{"compound": "single interstitial Mo atom in a-Y2O3", "system": "q = +3, cell-to-cell mean", "method": "HSE06 on r²SCAN geometries", "remark": "not checked against measurements; a learned potential made the glass; a lower path may be missing; the glass settles at the lowest site, which raises the barrier", "migration energy barrier to a distance of 10 Å, referenced to the lowest site [eV]": 4.60}
{"compound": "an extra Ga atom in amorphous La2Si2O7", "system": "charge +3, mean over cells", "method": "r²SCAN+rVV10 on r²SCAN geometries", "remark": "not checked against measurements; a learned potential made the glass; a lower path may be missing", "migration energy barrier to a distance of 10 Å, referenced to the lowest site [eV]": 3.35}
{"compound": "single interstitial Ge atom in a-In2O3", "system": "q = +4, cell-to-cell mean", "method": "HSE06 on r²SCAN geometries", "remark": "not checked against measurements; a learned potential made the glass; a lower path may be missing", "migration energy barrier to a distance of 10 Å, referenced to the lowest site [eV]": 3.31}
{"compound": "single interstitial Ru atom in a-Ge2As3Se5", "system": "q = 0, cell-to-cell mean", "method": "DD-PBE0 on r²SCAN geometries", "remark": "not checked against measurements; a learned potential made the glass; the guest binds to a flaw of the glass in some cells; the glass settles at the lowest site, which raises the barrier; a lower path may be missing", "migration energy barrier to a distance of 10 Å, referenced to the lowest site [eV]": 2.35}
{"compound": "an extra Ag atom in organosilicate glass (SiCOH) with CH2 as a quarter of its bridges", "system": "charge +1, mean over cells", "method": "HSE06 on r²SCAN geometries", "remark": "not checked against measurements; the glass is a bond-switching model", "migration energy barrier to a distance of 10 Å, referenced to the lowest site [eV]": 0.72}
{"compound": "an extra Ru atom in amorphous WO3", "system": "charge +3, mean over cells", "method": "DD-PBE0 on r²SCAN geometries", "remark": "not checked against measurements; a learned potential made the glass; a lower path may be missing; the glass settles at the lowest site, which raises the barrier", "migration energy barrier to a distance of 10 Å, referenced to the lowest site [eV]": 2.59}
{"compound": "interstitial W in organosilicate glass (SiCOH), CH3/Si = 1/3", "system": "q = 0, cell-to-cell mean", "method": "r2SCAN meta-GGA", "remark": "not checked against measurements; the glass is a bond-switching model; an electronic state is unsure; a saddle is unconfirmed; a lower path may be missing", "migration energy barrier to a distance of 10 Å, referenced to the lowest site [eV]": 3.65}
{"compound": "single interstitial Mo atom in a-ZnSnO3", "system": "q = +5, cell-to-cell mean", "method": "PBEsol on r²SCAN geometries", "remark": "not checked against measurements; a learned potential made the glass; charge or spin leaves the guest in some cells; a saddle is unconfirmed; a lower path may be missing", "migration energy barrier to a distance of 10 Å, referenced to the lowest site [eV]": 7.08}
{"compound": "interstitial Sn in organosilicate glass (SiCOH), CH3/Si = 1/3", "system": "q = 0, cell-to-cell mean", "method": "DD-PBE0 on r²SCAN geometries", "remark": "not checked against measurements; the glass is a bond-switching model; an electronic state is unsure", "migration energy barrier to a distance of 10 Å, referenced to the lowest site [eV]": 2.30}
{"compound": "Fe interstitial in hydrogenated amorphous silicon carbonitride (a-SiCN:H, 39 at.% H)", "system": "q = 0, cell-to-cell mean", "method": "r²SCAN+rVV10 on r²SCAN geometries", "remark": "not checked against measurements; the glass is a bond-switching model; charge or spin leaves the guest in some cells; an electronic state is unsure", "migration energy barrier to a distance of 10 Å, referenced to the lowest site [eV]": 2.45}
{"compound": "single interstitial Rh atom in a-La2Si2O7", "system": "q = +1, cell-to-cell mean", "method": "r2SCAN meta-GGA", "remark": "not checked against measurements; a learned potential made the glass", "migration energy barrier to a distance of 10 Å, referenced to the lowest site [eV]": 2.41}
{"compound": "single interstitial In atom in a-CaMgSi2O6", "system": "q = +1, cell-to-cell mean", "method": "PBEsol on r²SCAN geometries", "remark": "not checked against measurements; a learned potential made the glass; a lower path may be missing", "migration energy barrier to a distance of 10 Å, referenced to the lowest site [eV]": 2.15}
{"compound": "interstitial W in borosilicate glass at 4 B : 15 Si", "system": "q = 0, cell-to-cell mean", "method": "PBEsol on r²SCAN geometries", "remark": "not checked against measurements; the glass is a bond-switching model; a saddle is unconfirmed", "migration energy barrier to a distance of 10 Å, referenced to the lowest site [eV]": 3.58}
{"compound": "single interstitial Au atom in a-SiO2", "system": "q = +1, cell-to-cell mean", "method": "r2SCAN meta-GGA", "remark": "this method missed its lab check; a learned potential made the glass", "migration energy barrier to a distance of 10 Å, referenced to the lowest site [eV]": 0.96}
{"compound": "single interstitial Rh atom in a-Nb2O5", "system": "q = 0, cell-to-cell mean", "method": "r2SCAN meta-GGA", "remark": "not checked against measurements; a learned potential made the glass", "migration energy barrier to a distance of 10 Å, referenced to the lowest site [eV]": 1.31}
{"compound": "single interstitial Sn atom in a-Zr2Al2O7", "system": "q = +2, cell-to-cell mean", "method": "DD-PBE0 on r²SCAN geometries", "remark": "not checked against measurements; a learned potential made the glass; a lower path may be missing", "migration energy barrier to a distance of 10 Å, referenced to the lowest site [eV]": 4.21}
{"compound": "an extra Ni atom in organosilicate glass (SiCOH) with CH2 as a quarter of its bridges", "system": "charge +1, mean over cells", "method": "PBEsol on r²SCAN geometries", "remark": "not checked against measurements; the glass is a bond-switching model; an electronic state is unsure", "migration energy barrier to a distance of 10 Å, referenced to the lowest site [eV]": 0.92}
{"compound": "single interstitial Ir atom in a-MgSiO3", "system": "q = 0, cell-to-cell mean", "method": "DD-PBE0 on r²SCAN geometries", "remark": "not checked against measurements; a learned potential made the glass", "migration energy barrier to a distance of 10 Å, referenced to the lowest site [eV]": 2.57}
{"compound": "single interstitial Ag atom in a-GeSe2", "system": "q = +1, cell-to-cell mean", "method": "HSE06 on r²SCAN geometries", "remark": "not checked against measurements; a learned potential made the glass; the guest binds to a flaw of the glass in some cells", "migration energy barrier to a distance of 10 Å, referenced to the lowest site [eV]": 0.65}
{"compound": "an extra Nb atom in hydrogenated amorphous silicon carbonitride (SiCN:H) with 39% H", "system": "charge 0, mean over cells", "method": "r²SCAN+rVV10 on r²SCAN geometries", "remark": "not checked against measurements; the glass is a bond-switching model; a saddle is unconfirmed; a lower path may be missing; charge or spin leaves the guest in some cells", "migration energy barrier to a distance of 10 Å, referenced to the lowest site [eV]": 4.13}
{"compound": "single interstitial Ni atom in a-ZrO2", "system": "q = +2, cell-to-cell mean", "method": "r2SCAN meta-GGA", "remark": "not checked against measurements; a learned potential made the glass; a lower path may be missing; an electronic state is unsure", "migration energy barrier to a distance of 10 Å, referenced to the lowest site [eV]": 3.07}
{"compound": "single interstitial Ir atom in a-WO3", "system": "q = +3, cell-to-cell mean", "method": "r2SCAN meta-GGA", "remark": "not checked against measurements; a learned potential made the glass; a saddle is unconfirmed; the glass settles at the lowest site, which raises the barrier; may be too low, as a lower state was found; a lower path may be missing", "migration energy barrier to a distance of 10 Å, referenced to the lowest site [eV]": 3.65}
{"compound": "an extra Ir atom in organosilicate glass (SiCOH) with one methyl group to three Si", "system": "charge +1, mean over cells", "method": "HSE06 on r²SCAN geometries", "remark": "not checked against measurements; the glass is a bond-switching model; a saddle is unconfirmed; a lower path may be missing; an electronic state is unsure", "migration energy barrier to a distance of 10 Å, referenced to the lowest site [eV]": 4.19}
{"compound": "single interstitial Ti atom in a-Si3N4", "system": "q = 0, cell-to-cell mean", "method": "r²SCAN+rVV10 on r²SCAN geometries", "remark": "not checked against measurements; a learned potential made the glass; the guest binds to a flaw of the glass in some cells; a lower path may be missing; charge or spin leaves the guest in some cells", "migration energy barrier to a distance of 10 Å, referenced to the lowest site [eV]": 3.90}